Computed values

Within DFT-LDA, AlInN5Sc3 [Imm2] (remark: doubtful: it includes the strain energy of another functional's geometry) is found to have an alloy formation enthalpy from the Immm parent compounds Sc3In2N5 and Sc3Al2N5 of 10.18 meV/atom.